Calculated properties

We ran r²SCAN ΔSCF on r²SCAN+rVV10 geometries on a surface Hf atom (bonded to 5 O and F, and to Cl of the adsorbate; 3.4 Å below the adsorbate-free surface's top heavy atom) beside intact adsorbed SiCl4 on amorphous HfO2 surface with F at an areal density of 6.7 atoms/nm² (at a coverage of 0.84/nm²) (remark: its lab check passed, but had no case like this; one small patch, and a learned potential made the glass; the surface is metastable, as it has a lower form; its calibration, in a metal, may not carry over; at best metastable, as a reacted form is lower; less sure for a transition metal in a compound) and found that its Hf 4f7/2 BE (vs. E_vac of the adsorbate-free surface, one-point calibration to experiment) is 22.59 eV.